Computed values

We ran DFT (LDA) on BaBr4Ge (space group P4/nmm) and found that its average electron effective mass is 0.39 m0.